[r2SCAN+rVV10] cubic Mg3Al [#221]: work of adhesion to Al(111) by r2SCAN+rVV10 = 1.49 J/m², energy of the interface with Al(111) by r2SCAN+rVV10 = 0.31 J/m², wetting ratio with Al(111) by r2SCAN+rVV10 = 0.68